DFT results

Task: estimate the vdW-DF-cx result for Sr2Au3Ge [R-3m, No. 166].
Answer: density of states within about 0.2 eV of the Fermi level 0.402 states/eV per atom

Task: estimate the HSE06 hybrid DFT result for delafossite PdCoO2 [R-3m, No. 166] ((10-10) plane strained biaxially by +1.6%, remaining dimensions unchanged).
Answer: density of states within about 0.2 eV of the Fermi level 0.082 states/eV per atom, energy relative to the unstrained cell 9.909 meV/atom and mean in-plane stress, positive in tension 9.396 GPa

Task: estimate the HISS+SOC result for Cu3Au-type TiIr3.
Answer: density of states within about 0.2 eV of the Fermi level 0.444 states/eV per atom and mean Fermi velocity 5.524 10⁵ m/s

Q: What does r2SCAN+SOC give for Ca2Au [Cmce, No. 64] (uniaxially strained by +1% along [100])?
A: The density of states within about 0.2 eV of the Fermi level is 0.767 states/eV per atom.

Task: estimate the TM result for TiPtS2Se2 [P3m1, No. 156] (uniaxially strained by -3% along [1-100]).
Answer: density of states within about 0.2 eV of the Fermi level 0.143 states/eV per atom

Q: What does DFT (PBEsol) give for Y2LiSn [P4/mmm]?
A: The density of states within about 0.2 eV of the Fermi level is 0.811 states/eV per atom, the mean Fermi velocity is 3.101 10⁵ m/s, the shear modulus (Hill average) is 33.12 GPa, the Young's modulus (Hill average) is 82.33 GPa, the elastic constant C11 is 96.59 GPa and the elastic constant C12 is 18.78 GPa.

Task: estimate the r2SCAN+rVV10 result for SrCa2LaNi [P4/mmm, No. 123] (-0.75% (100) biaxial strain).
Answer: density of states within about 0.2 eV of the Fermi level 0.710 states/eV per atom

Task: estimate the DFT-LDA result for InVSe2 [P-6m2, No. 187] (+2.25% [0001]/[1-100] shear strain).
Answer: density of states within about 0.2 eV of the Fermi level 0.560 states/eV per atom and mean Fermi velocity 3.480 10⁵ m/s

Q: What does r2SCAN meta-GGA give for Cu3Al [P63/mmc]?
A: The density of states within about 0.2 eV of the Fermi level is 0.291 states/eV per atom.

Task: estimate the HISS+SOC result for Hf2PTe2 [R-3m] (on the lattice of Hf2PSe2).
Answer: density of states within about 0.2 eV of the Fermi level 0.274 states/eV per atom

Task: estimate the r2SCAN+SOC result for Rh5Pb3 [Cmmm, No. 65].
Answer: density of states within about 0.2 eV of the Fermi level 0.604 states/eV per atom

Task: estimate the HISS result for CaAu2Si2 [I4/mmm].
Answer: density of states within about 0.2 eV of the Fermi level 0.232 states/eV per atom

Q: What does mTASK give for Ti2N2Se [P-3m1, No. 164]?
A: The density of states within about 0.2 eV of the Fermi level is 0.080 states/eV per atom.

Task: estimate the DFT-LDA result for BaNi3 [R-3m, No. 166].
Answer: density of states within about 0.2 eV of the Fermi level 0.918 states/eV per atom and mean Fermi velocity 2.763 10⁵ m/s

Task: estimate the WC result for Nb2Ni [I4/mcm, No. 140] (+1.6% (100) biaxial strain).
Answer: density of states within about 0.2 eV of the Fermi level 1.208 states/eV per atom

Task: estimate the r2SCAN meta-GGA result for ScLa2Y [I-4m2, No. 119] (remark: doubtful: the average over energy may be far from the value at the Fermi level itself, and can even change the other way).
Answer: density of states within about 0.2 eV of the Fermi level 1.825 states/eV per atom